Calculated properties

[PBE] rhombohedral Cr2S3 (R-3), V_Cr^{0} center (site 2 of 3), cell size N_atoms = 30 (remark: doubtful: the moment doesn't fit the electron count, so bands are partly filled on this k-mesh): total spin moment m_s of the cell = 1.501 μ_B, highest spin moment of any atom = 2.842 μ_B
[PBE] trigonal Al2GaN3 (P3m1), V_N^{0} center (next to 4 Al), +2% biaxial strain in the (0001) plane (cubic {111}), 24-atom supercell (remark: doubtful): total spin moment m_s of the cell = 0.499 μ_B, highest spin moment of any atom = 0.024 μ_B
[PBE] M'-O4TaY, N_O center (4-fold site), 6.25% N doping: total spin moment m_s of the cell = 1 μ_B, highest spin moment of any atom = 0.483 μ_B
[PBEsol] rhombohedral ordered Ge1.5Si1.5N4 (R3), C_N center (next to 1 Ge and 2 Si), 6.25% C doping: total spin moment m_s of the cell = 1 μ_B, highest spin moment of any atom = 0.341 μ_B
[PBE] rhombohedral CrO3V (R32), Mg_Cr center, on 1 of 8 sublattice sites (remark: doubtful: the moment doesn't fit the electron count, so bands are partly filled on this k-mesh): total spin moment m_s of the cell = 2.833 μ_B, highest spin moment of any atom = 2.224 μ_B
[PBE] hexagonal La2O3 (P-3m1), Gd_La center, on 1 of 12 sublattice sites: total spin moment m_s of the cell = 7 μ_B, highest spin moment of any atom = 6.772 μ_B
[PBE] ScInAl2O6 (R3), Mo substituting for Sc, 1 in 4: total spin moment m_s of the cell = 3.001 μ_B, highest spin moment of any atom = 2.423 μ_B
[PBE] tetragonal InLiO2, Ni_Li center, doped with 25% nickel and biaxially strained by +1.2% in the (001) plane (remark: doubtful: the moment doesn't fit the electron count, so bands are partly filled on this k-mesh): total spin moment m_s of the cell = 1.244 μ_B, highest spin moment of any atom = 1.142 μ_B